Calculated properties

MACE-MPA-0 (machine-learned potential) predicts that barium aluminum tantalate (Fm-3m) has a compression modulus of 160 GPa.
PBEsol predicts that BeZnSe2 (R3m) (under biaxial strain of +1.5% in the (0001) plane) has a compression modulus of 65 GPa.
PBEsol predicts that NaH (Fm-3m) has a compression modulus of 24 GPa. Measurements on it find a bulk modulus of 19 GPa (NaCl).
r2SCAN gives rock-salt scandium arsenide (Fm-3m) a compression modulus of 92 GPa.
LDA gives AlB2-type zirconium diboride a compression modulus of 261 GPa. In experiments on it, the bulk modulus is 218 GPa.
PET-OMAD-S (machine-learned potential) predicts that Ti2NbAl5 (P4/mmm) has a compression modulus of 107 GPa.
PBEsol gives ScNi2In (Fm-3m) a compression modulus of 135 GPa.
PBEsol gives fluorite-type AuGa2 a compression modulus of 89 GPa.